Calculated properties

r2SCAN+rVV10 predicts that Na2Pb3PaSe6 in C2/m has a magnetic moment of 0.1 μB per atom.
r2SCAN+rVV10 predicts that orthorhombic K₂BeVSe₄ in Fddd, #70 has a magnetic moment of 0.1 μB per atom.
r²SCAN gives hexagonal Hf₂IrAl₃ in P6₃/mmc, #194 a magnetic moment of 0.2 μB per atom.
r2SCAN+rVV10 gives CsGdTeSe in P63mc a magnetic moment of 0.0 μB per atom.
r²SCAN gives tetragonal Fe₂Co₄Ga₂C in I4/mmm, #139 a magnetic moment of 0.0 μB per atom.
r²SCAN gives trigonal BaSbTeO₆ in P312, #149 a magnetic moment of 0.1 μB per atom.
r²SCAN gives monoclinic K₃GdF₆ in P2₁/c, #14 a magnetic moment of 0.7 μB per atom.
r²SCAN gives orthorhombic Sc₃AgAu in Cmcm, #63 a magnetic moment of 0.0 μB per atom.
r²SCAN predicts that Y2CoRuAl in Imm2 has a magnetic moment of 0.0 μB per atom.
r²SCAN gives trigonal Ba₃ZnRu₂O₉ in P-3m1, #164 a magnetic moment of 0.0 μB per atom.
r2SCAN+U predicts that triclinic Li₄Co₃MnO₈ in P-1, #2 has a magnetic moment of 0.0 μB per atom.
r2SCAN+U predicts that orthorhombic BaCrO₃ in C222₁, #20 has a magnetic moment of 0.0 μB per atom.
r2SCAN+U gives monoclinic K₄Na₂Fe(HF₂)₃F₆ in P2, #3 a magnetic moment of 0.2 μB per atom.
r2SCAN+rVV10 gives monoclinic RbCuScCl₆ in C2, #5 a magnetic moment of 0.1 μB per atom.
r2SCAN+U gives monoclinic K₃Ce(PO₄)₂ in P2₁/m, #11 a magnetic moment of 0.1 μB per atom.
r2SCAN+rVV10 gives cubic Na₆TlBr₈ in Fm-3m, #225 a magnetic moment of 0.0 μB per atom.
r²SCAN gives rhombohedral Rb₂LaCu₃F₁₂ in R-3m, #166 a magnetic moment of 0.2 μB per atom.
r2SCAN+U predicts that orthorhombic KCu(CO₃)F in Pmc2₁, #26 has a magnetic moment of 0.0 μB per atom.
r2SCAN+U predicts that monoclinic Li₄FeAsO₆ in C2, #5 has a magnetic moment of 0.0 μB per atom.
r2SCAN+U gives orthorhombic Na₂CoGeO₄ in Pmn2₁, #31 a magnetic moment of 0.0 μB per atom.
r²SCAN gives tetragonal Pd₆PtZn₂ in P4₂/mnm, #136 a magnetic moment of 0.1 μB per atom.
r2SCAN+rVV10 predicts that cubic Cs₂TaCl₆ in Fm-3m, #225 has a magnetic moment of 0.1 μB per atom.
r²SCAN gives tetragonal Zr₂CoZn in P4/mmm, #123 a magnetic moment of 0.0 μB per atom.
r²SCAN gives monoclinic RbCr₂PaO₈ in C2/m, #12 a magnetic moment of 0.2 μB per atom.